Simulation summary

compound; space group; theory; remark; result; experiment
CdTe; No. 166; HSE12s; -; electron effective mass m* 0.17 m0; CdTe (F-43m): electron mass = 0.11 m_e (298 K)
C₃Se₈; No. 2; HSEsol; -; electron effective mass m* 1.89 m0; -
Pb₄GeTe₅; No. 79; PET-MAD-S 1.6 (machine-learned potential); -; lowest optical phonon frequency at Γ (imaginary shown as negative) -26.91 cm-1; -
NpP; No. 221; DFT-PBEsol; without LO-TO splitting; highest Γ-point phonon frequency 218 cm-1; -